{"formula": "Mg2Ru2O8ClF", "sg": "Cm", "xc": "SevenNet-l3i5 (machine-learned potential)", "E_f [eV/atom]": -1.36}